gaseous Ge(OH)(acac)⁺, doublet, cation of: (acetylacetonato)(hydroxo)germanium by ωB97X-D3(BJ) → minimum Ge–O distance between central atom and ligand 1.741 Å, longest Ge–O distance from the central atom to a ligand 1.825 Å, minimum bond angle θ(O–Ge–O) 97 degrees, largest ∠O–Ge–O 106 degrees